Simulation summary

Task: estimate the HSE06@PBE result for a two-dimensional crystal of ordered Hf0.5Zr0.5S2.
Answer: theoretical band-gap energy 2.02 eV

Task: estimate the GGA-PBE result for tetragonal ordered ZnS0.5Se0.5 [P-4m2] ((001) in-plane biaxial strain of +3%, no out-of-plane cell relaxation).
Answer: E(ε) − E(0) 14.98 meV per atom and average in-plane stress (tensile positive) 3.651 GPa

Task: estimate the GGA-PBE result for HfTiO4 [P-4m2].
Answer: cell volume per atom 10.6 Å3/atom

Task: estimate the GGA-PBEsol result for tetragonal Pb3IrLa [I4mm].
Answer: cell volume per atom 28.1 Å3/atom

Task: estimate the MACE-MPA-0 (machine-learned potential) result for rhombohedral BiLi6CsO6 [R-3m].
Answer: elastic constant C44 51.43 GPa, VRH Poisson's ratio 0.236, longitudinal wave velocity of the polycrystalline aggregate 5.743 km s⁻¹, aggregate shear-wave velocity V_S 3.377 km s⁻¹ and Debye temperature from elastic wave velocities 489.6 K

Task: estimate the GFN1-xTB (tight binding) result for CoNiSi4 [C2/m] (+3% uniaxial strain along [001]).
Answer: cell volume per atom 14.3 Å3/atom

Task: estimate the PET-OMat-S (machine-learned potential) result for GeZrO3 [Amm2] (remark: without LO-TO splitting).
Answer: top zone-centre optical mode 595 cm^-1

Task: estimate the LDA result for NiAs-type CrSb (moments aligned ferromagnetically).
Answer: magnetic moment 1.33 Bohr magnetons per atom

Q: What does HSE06@PBE give for trigonal HfSSe [P3m1] (+1% biaxial strain parallel to (0001))?
A: The theoretical band-gap energy is 1.52 eV.

In the lab, AgCl (Fm-3m) shows a formation enthalpy of -127 kJ/mol, or -0.6581 eV/atom (cubic, 298 K).
Task: estimate the PET-OMat-S (machine-learned potential) result for rock salt AgCl.
Answer: formation energy from the elements -0.57 eV per atom

Experimentally, GaAs (F-43m) has a band gap of 1.43 eV (sphalerite, at Γ).
Task: estimate the HSE result for zinc-blende GaAs [F-43m].
Answer: theoretical band-gap energy 1.45 eV

Task: estimate the r²SCAN result for cubic ordered Ta0.75Nb0.25C [Pm-3m].
Answer: cell volume per atom 11.2 Å3/atom

Q: What does SevenNet-0 (machine-learned potential) give for monoclinic ordered GeS0.5Te0.5 [Cm] (+1.2% [100] uniaxial strain) (remark: doubtful: it relaxed to a cell whose proportions differ from the given one's by over 8%)?
A: The cell volume per atom is 26.9 Å3/atom.

Q: What does LDA give for GaAlCO [P3m1] (at 10 GPa) (remark: doubtful: the average over energy may be far from the value at the Fermi level itself, and can even change the other way)?
A: The electronic density of states near the Fermi level (within about 0.2 eV) is 0.116 states/eV per atom.

Task: estimate the GGA-PBEsol result for hexagonal CoVSi [P-62m].
Answer: formation energy from the elements -0.60 eV per atom

Q: What does MACE-MPA-0 (machine-learned potential) give for trigonal Zn2CuO3 [P3m1]?
A: The K_0 is 123 GPa.

Task: estimate the PBE+D3(BJ) result for paraguanajuatite (Bi2Se3) (+0.8% biaxial strain parallel to (0001)).
Answer: E(ε) − E(0) 0.908 meV per atom and average in-plane stress (tensile positive) 0.645 GPa

Task: estimate the GGA-PBEsol result for TiCrN2 [P-3m1].
Answer: lattice parameter along the a axis 2.955 Å, c-axis lattice parameter 14.10 Å, density 5.975 g/cc and nearest-neighbor distance averaged over all atoms 2.058 Å

Task: estimate the r²SCAN result for C2Si3O10 [C2].
Answer: theoretical direct gap E_g,dir 6.924 eV

Q: What does GFN1-xTB (tight binding) give for CaF2-type NiSi2 (-1.5% [001] uniaxial strain)?
A: The lowest zone-center optical phonon frequency (negative if imaginary) is 171.0 cm^-1.

Q: What does r²SCAN give for monoclinic ordered AgTa0.5Nb0.5O3 [C2] (in the Na2TaNbO6 lattice)?
A: The nearest-neighbor distance averaged over all atoms is 2.035 Å and the mean distance between the silver site and the 7 closest atoms is 2.456 Å.

Experiment gives SnSe (orthorhombic, distorted NaCl, Pnma) a hole mass of 0.15 m_e.
Q: What does LAK give for β-SnSe?
A: The direction-averaged hole mass m_h (harmonic mean) is 0.121 m0.

Task: estimate the HSE result for cubic SnTiBa2O6 [Fm-3m] (in the Ba2ZrSnO6 lattice).
Answer: theoretical band-gap energy 3.75 eV

Q: What does PET-OMAD-S+D3(BJ) (machine-learned potential) give for trigonal ordered WSe1.25Te0.75 [P3m1]?
A: The lowest zone-center optical phonon frequency (negative if imaginary) is 20.22 cm^-1.